DFT results

Zr<sub>2</sub>VAl<sub>3</sub> (#194) was studied in r2SCAN, where its net magnetic moment equals 0.3 μB/atom.